Calculated properties

LAK on r2SCAN geometries predicts that an H atom (neighbours Zn at 1.73 Å (which has 3 O), Zn at 1.78 Å (3 O); nearest O at 2.88 and 2.93 Å) at interstitial H (charge -1; as H on metal; nearest metals Zn at 1.7 Å, Zn at 1.8 Å, Zn at 3.5 Å, Ga at 3.6 Å and In at 3.7 Å) in amorphous InGaZnO4 of low density (5.24 g/cm³) (remark: such values missed their lab check, which had only other elements; a learned potential made the glass; usually not the lowest form at this charge; includes a lasting rearrangement of the glass) has a C_Q(²H) of 0.064 MHz and an asymmetry η<sub>Q</sub> of the quadrupole coupling tensor of 0.08.